We ran optB88-vdW//rev-vdW-DF2 on the reaction MoBr* + H* → Mo* + HBr* on Mo/Si-terminated tetragonal MoSi2(110) (remark: this method puts whole depositions too far uphill) and found that its reaction energy at infinite separation of the adsorbed species is 1.93 eV.

When the reaction Si-N + H2S → Si-SH + H-N of one molecule with one Si-N bond in amorphous phase of Si2N2O (at one 1.72 Å bond picked for a low transition state, with the attacked Si bonded to 1 O and 3 N, and the leaving N to 3 Si at angles of 87° and 122° to the bond, with the molecule beside it, before it reacts) is calculated with r2SCAN+rVV10 (remark: a learned potential made the glass), the Si···N separation of the attacked centre and the leaving atom is 1.72 Å, the distance between the attacked Si and the S of the molecule is 3.45 Å, the separation between the incoming molecule's S and the transferred H is 1.34 Å and the interatomic distance between the departing N and the migrating H is 2.15 Å.

When an interstitial Ar atom (Ar(i)) in titanium in #194 (lowest-energy site, Ar coordinated by 6 Ti, relative to Ar gas) is calculated with PBEsol on rescaled r2SCAN geometries (remark: not checked against measurements), the heat of solution without zero-point correction is 5.72 eV and the solution energy with zero-point vibrational energy (ZPVE) evaluated at the r2SCAN level is 5.77 eV.

When a Hf atom (bonded to 10 C and 2 Cl, and to O of the surface) of intact adsorbed HfCp2Cl2 on Mo(110), with half a layer of O in threefold hollows (2×1) (coverage 0.89 per nm²) is calculated with r2SCAN ΔSCF on r2SCAN+rVV10 geometries (remark: not checked against measurements; less sure for a transition metal in a compound), the core-level Hf 4f7/2 binding-energy shift (relative to Hf bonded to 2 Cl and 10 C in gaseous HfCp2Cl2, after adding the adsorbate-free surface's work function) is -0.26 eV, the initial-state part of the Hf 4f7/2 shift (relative to Hf bonded to 2 Cl and 10 C in gaseous HfCp2Cl2, after adding the adsorbate-free surface's work function) is 1.74 eV and the final-state (screening) part of the Hf 4f7/2 shift (relative to Hf bonded to 2 Cl and 10 C in gaseous HfCp2Cl2, after adding the adsorbate-free surface's work function) is -2.00 eV.

We ran DD-r2SCAN on the C-Pt pair (C(i)–Pt(Si)) in c-silicon (spin-polarized, total moment 0 μB at charge state 0 and 1 μB at charge state -1, not the lowest-energy structure but a metastable one at charge state -1) (remark: the same atoms are lower as another defect; the spin is unsure) and found that its ΔQ (0/-1) is 0.97 amu^½ Å and its largest atomic displacement between the 0 and -1 charge states is 0.06 Å.

We ran LAK ΔSCF on r2SCAN geometries on an O atom (neighbours In at 2.12 Å (which has 5 O), In at 2.23 Å (6 O), In at 2.40 Å (6 O), In at 2.43 Å (6 O); 1.73 Å from the defect) at an O vacancy with one H 4.1 Å away (charge +1; as H on metal; the missing O was bonded to 4 In; the metals nearest to the vacant site are In at 2.2 Å, In at 2.3 Å, In at 2.5 Å, In at 2.7 Å and Zn at 2.9 Å) in amorphous In-Zn oxide (In:Zn = 5:1) (remark: not checked against measurements; a learned potential made the glass; without the cell's charged background, about 0.2 eV higher per unit of positive charge) and found that its O 1s core-level binding energy shift relative to the O average in the defect-free film is 0.12 eV.

We ran r2SCAN on C on B's site next to Mg on B's site in BN in F-43m (charge -2, atom: N with 1 C at 1.41 Å, 2 B at 1.50 to 1.52 Å and 1 Mg at 1.82 Å, 1.4 Å from the defect) and found that its N Bader charge q (ground state) is -1.92 e and its Bader charge difference Δq of N (defective minus pristine crystal) is 0.27 e.

When an O atom (neighbours Ga at 1.90 Å (which has 5 O), Zn at 1.99 Å (4 O), Zn at 2.03 Å (4 O), In at 2.61 Å (6 O)) in amorphous In-Ga-Zn oxide (In:Ga:Zn = 2:1:3) (defect-free, quenched sample 1, 1 eV broadening, energy scale calibrated to ZnO's measured peak) is calculated with r2SCAN with half a core hole (remark: such values missed their lab check; a learned potential made the glass), the oxygen K-edge XAS onset (0.25 Mb cross-section threshold) is 531.97 eV, the centre of gravity of the oxygen K-edge X-ray absorption spectrum over 528–548 eV is 538.58 eV, the E_peak (O K-edge XAS, peak 1 of 3) is 534.7 eV, the O K-edge absorption peak energy (2nd of 3 peaks) is 538.2 eV and the photon energy at the 3rd of 3 O K-edge absorption maxima is 544.8 eV.

We ran DD-PBE0 on HSE06 geometries on the Li-Hf pair (Li(Al)–Hf(Al)) in wurtzite aluminum nitride (charge 0, spin 1/2, about C1 symmetry, nucleus: N with 3 Al at 1.89 to 1.91 Å and 1 Li at 2.26 Å, with the most spin) and found that its isotropic part of the nitrogen-14 hyperfine tensor is 20.9 MHz, its dipolar hyperfine coupling T of ¹⁴N (A∥ = A_iso + 2T) is 36.0 MHz, its e²Qq/h (¹⁴N) is 5.69 MHz and its Voronoi spin population of the atom is 0.774 electrons.

We ran r2SCAN+rVV10 on polar orthorhombic (Pca21) HfO2 with La on 6.25% of the cation sites, compensating vacancies on 1.56% of the O sites and uncompensated vacancies on 1.56% of the O sites (stress-free, one quasi-random Hf30La2O62 cell, uniform polarization reversal through the tetragonal structure) (remark: not checked against measurements; the tetragonal structure is distorted) and found that its ferroelectric switching barrier is 78.3 meV per formula unit, its relative energy of the reversed state (initial state = 0, dopants not redistributed) is 56.5 meV per formula unit and its half of the polarisation reversal 2P_s along the c-axis is 43.8 μC/cm2.

We ran harmonic transition-state theory on RPBE//rev-vdW-DF2 on loss of one I atom from adsorbed AlFI to the surface, forming AlF* and I*, on Al-terminated Ni2Al3(10-11) and found that its log10(kf/s⁻¹) at 200 °C is 6.5, its log10(kf/s⁻¹) at 300 °C is 7.5, its log10(kf/s⁻¹) at 400 °C is 8.1 and its log10 of the backward rate constant in site⁻¹ s⁻¹ at 300 °C and unit coverages is 1.8.

We ran RPBE//rev-vdW-DF2 on Rh(CH2CHCH2)3(a) → Rh(CH2CHCH2)2(CH2CHCH)(a) + H(a) on the Rh(211) surface with a preadsorbed hydrogen density of 11.2 atoms/nm² (lateral cell area: 1.78 nm²) (remark: only an estimate, as no saddle converged; the reactant is unbound in this method, so this means little) and found that its activation energy from the adsorbed reactant is 0.55 eV.

When an ordered monolayer of the phosphonic acid C6H2F5O3P (R-PO(OH)2 → RPO3H* + H*, R = pentafluorophenyl, H* on a surface anion) on bare α-Al2O3(0001) (2.04 molecules per nm², 2 per cell) is calculated with r2SCAN+rVV10 on rev-vdW-DF2 geometries (remark: this kind of calculation missed its lab check; such changes were mostly too negative; protons moved, so the layer isn't quite the equation's product; includes a rearrangement of the surface), the work function shift ΔΦ on coating (vacuum-level step, excluding band bending) is 1.12 eV.

When an O atom (neighbours Zn at 1.93 Å (which has 4 O), Zn at 1.96 Å (4 O), In at 2.17 Å (6 O), In at 2.35 Å (6 O)) in non-crystalline In-Zn oxide of metal composition In:Zn = 1:2 (defect-free quenched configuration #3) is calculated with LAK ΔSCF on r2SCAN geometries (remark: not checked against measurements; a learned potential made the glass), the O 1s core-level binding energy shift relative to the O average in the defect-free film is -0.15 eV.

When gaseous GeCl4(NMe3) (name: tetrachloro(trimethylamine)germanium) is calculated with binary-encounter-Bethe (BEB) theory on G0W0 levels//ωB97X-D3(BJ) (remark: not checked against measurements), the total electron-impact ionization cross section Q_ion(100 eV) is 27.1 Å², the total electron-impact ionization cross section Q_ion(200 eV) is 21.0 Å², the total electron-impact ionization cross section Q_ion(500 eV) is 12.0 Å² and the total electron-impact ionization cross section Q_ion(1000 eV) is 7.23 Å².

We ran PBEsol on HfO2 (polar orthorhombic, No. 29) doped with Sc and P on 3.12% and 3.12% of the cation sites respectively (zero stress, single Hf30ScPO64 SQS, homogeneous polarization switching via the tetragonal phase) (remark: the same calculation in r2SCAN+rVV10 missed its lab check; the tetragonal structure is distorted; real films switch at far lower fields) and found that its ideal coercive field from the steepest point of the switching energy profile, forward is 46.0 MV/cm and its theoretical intrinsic coercivity from the steepest slope of the polarization-reversal path, backward is 24.8 MV/cm.